{"formula": "MoCu", "sg": "P4/mmm", "case": "(110) surface, 9.1 Å film", "xc": "r²SCAN+rVV10", "remark": "doubtful: it includes the strain energy of another functional's geometry", "surface energy [J/m²]": 2.9}
{"formula": "RuNiAl2", "sg": "P4/mmm", "xc": "DFT (r2SCAN)", "density of states within about 0.4 eV of the Fermi level [states/eV per atom]": 0.246}